Computed values

Within r2SCAN+SOC, BaPt<sub>4</sub>Si<sub>4</sub>(100) surface (space group I4/m, no. 87) (8.4 Å thin film) is found to have a WF of 4.19 eV.

Within r2SCAN+D3(BJ), Ga<sub>As</sub> in Ag<sub>3</sub>AsS<sub>4</sub> (space group Pmn2<sub>1</sub>, no. 31) (1 out of 4) is found to have a calculated largest eigenvalue gap in the neighborhood of the Fermi level of 1.099 eV and a calculated electronic gap between occupied and empty levels of 0.000 eV.

Within hybrid DFT (HSE06), Hf<sub>4</sub>GePN<sub>2</sub>(11-20) surface (space group P-6m2, no. 187) (6.6 Å thin film) is found to have a calculated bandgap energy of 0.00 eV.

A neutral Ga vacancy in Na2Ga2SSe3 (space group C2) (48-atom cell) was studied in hybrid DFT (HSE06), where its calculated largest eigenvalue gap in the neighborhood of the Fermi level equals 1.821 eV, its total magnetic moment per cell equals 1 μ_B and its largest atomic spin magnetic moment equals 0.329 μ_B.

A neutral Li interstitial in Zn2SSe (space group Pmm2) (24-atom cell, from the pure elements) was studied in PBEsol+D3(BJ) (remark: doubtful: it includes the strain energy of another functional's geometry), where its energy of formation equals 0.73 eV.

Within hybrid DFT (HSE06), HfTa<sub>2</sub>Ge<sub>2</sub> (space group P4/mbm, no. 127) is found to have a DOS near E<sub>F</sub> (about ±0.4 eV) of 0.238 states/eV per atom.

A (010) surface slab of Au<sub>6</sub>Ag<sub>5</sub>Sn (~9 Å slab cut parallel to {11-20} of the hexagonal parent structure, with Li occupying the outermost Ag sites) was studied in hybrid DFT (HSE06), where its calculated bandgap energy equals 0.00 eV.

Ta<sub>6</sub>AgAu<sub>3</sub> (space group Amm2, no. 38) was studied in EAM (force field) (remark: doubtful: it relaxed to a cell whose proportions differ from the given one's by over 8%), where its atomic volume equals 18.2 Å³ per atom.